compound	symmetry	functional	remark	formation energy [eV/atom]
CuInSb	I4mm	PET-OMat-S (machine-learned potential)	doubtful: it includes the strain energy of another functional's geometry	0.16